First-principles data

* zincblende GaAs, defect pair of Te replacing As and As on the Ga site (Te_As–As_Ga), charge 0, spin 1/2, about C3v symmetry, nucleus: As with 3 Ga at 2.44 to 2.45 Å and 1 As at 2.51 Å, 2.51 Å from the atom with the most spin, mean of 3 alike: r²SCAN on HSE06 geometries ⁷⁵As nuclear quadrupole coupling constant 54.3 MHz, local spin population from Voronoi analysis 0.105 electrons